| compound | space group | case | functional | result |
|---|---|---|---|---|
| cubic Ge1 Nb6 Te1 | Pm-3 | O at an interstitial site | r²SCAN | difference in total cell magnetic moment (with minus without one interstitial O atom) 0.00 μ_B |
| orthorhombic Ag2 Cd1 Se2 Sn1 Te2 | Fmm2 | - | r2SCAN+rVV10 | mass density 5.89 g/cm^3; energy relative to competing phases 49 meV/atom; cohesive energy 2.98 eV per atom |
| trigonal Al5 Ga1 P6 | P31m | - | r2SCAN+rVV10 | net magnetization 0.00 μ_B/atom |
| tetragonal Ba8 O6 Si1 | I4/mmm | - | r²SCAN | shear modulus 25 GPa; elastic modulus (E) 65 GPa |
| HfSiSe | P4/nmm | - | r2SCAN+rVV10 | calculated energy gap 0.00 eV |
| rhombohedral Hf2 K1 N4 Ti1 | R-3m | - | r²SCAN | ΔEf -1.61 eV per atom |
| K2InCr2HfSe8 | C2/m | - | r²SCAN | shear modulus 18 GPa; elastic modulus (E) 47 GPa |
| cubic Cd4 In4 Ir1 Li3 Pd4(331) | Fm-3m | - | r2SCAN+rVV10 | surface formation energy 1.22 J m⁻² |